Formula	Case	Functional	Remark	Infrared intensity (per cell, field normal to the surface) [km/mol]
α-cristobalite SiO2(101) with 4.9 single silanols per nm²	band of the O-H stretch of weakly hydrogen-bonded OH bonded to Ru and Si (one mode per cell) at the reacting site after the step Ru(chd)(CO)3 → Ru(chd)(CO)2* + CO (chd = 1,3-cyclohexadiene), 1.6 nm² cell	rev-vdW-DF2	not checked against measurements; the product may have lower forms	0.0